DFT results

1. ScPtZnIn (F-43m): r2SCAN meta-GGA ħω_p (intraband, unscreened) 4.74 eV, lowest bulk plasmon energy 12.84 eV, Q_LSP (−ε′/ε″) at 633 nm 0.31, solar absorptance α_s (opaque) 42 %, VLT (10 nm film) 31 %, average interband dielectric loss factor ε″ over the 800–2500 nm band 29
2. Bi₃Zn₂Ta₃O₁₄ (No. 166): HSE06 hybrid DFT calculated lowest direct bandgap 3.65 eV, calculated band-gap energy (incl. SOC) 3.00 eV, calculated spin-orbit-corrected direct band-gap energy 3.00 eV
3. BaPdPtO6 (P312): r2SCAN meta-GGA shortest Pt–O distance 1.96 Å, shortest Pd–O distance 1.98 Å, shortest Ba–O distance 2.67 Å
4. CuIn2AsS2 (I-4m2): r2SCAN meta-GGA ε_2^inter(3 eV) 4.4, ε_2^inter(5 eV) 9.6
5. Sc2NiAgC (P4/mmm): r2SCAN meta-GGA stiffness coefficient c11 237 GPa, stiffness coefficient c12 39.0 GPa, stiffness coefficient c13 79.2 GPa, stiffness coefficient c33 288 GPa, stiffness coefficient c44 49.9 GPa, stiffness coefficient c66 47.4 GPa
6. Y₄Fe₂InGe₄ (No. 12): r2SCAN meta-GGA 5p-projected electron count per In site in the occupied bands 2.1, occupied In 5p band center relative to the Fermi level -2.91 eV, 4s-projected electron count per Ge site in the occupied bands 1.3, occupied Ge 4s band center relative to the Fermi level -8.98 eV, 4p-projected electron count per Ge site in the occupied bands 3.1, occupied Ge 4p band center relative to the Fermi level -2.87 eV
7. ordered Sr₀.₅Ca₀.₅GaSi (No. 194): r2SCAN meta-GGA E_f -0.54 eV atom⁻¹
8. Zr₂TiPt₉ (No. 123): r2SCAN meta-GGA reflectance (λ = 450 nm) 61 %, reflectance (λ = 550 nm) 60 %, reflectance (λ = 633 nm) 59 %, reflectance (λ = 650 nm) 59 %